First-principles data

We ran DFT (r2SCAN) on an O atom (bonded to 1 In and 2 Ga; 3.28 Å from the defect) at an O vacancy (charge +2; the missing O was bonded to 2 In and 2 Zn; nearest metals In at 2.0 Å, Zn at 2.5 Å, In at 2.6 Å, Zn at 3.1 Å and Zn at 3.3 Å) in low-density amorphous structure of InGaZnO₄ at 5.53 grams per cubic centimetre (remark: such values missed their lab check; a learned potential made the glass; includes a lasting rearrangement of the glass) and found that its quadrupole coupling C_Q of ¹⁷O is 5.86 MHz and its field-gradient asymmetry η is 0.60.